First-principles data

r2SCAN+D3(BJ) gives ZrOHI [R-3m, rhombohedral] (4 GPa) a V/N of 14.9 A^3/atom.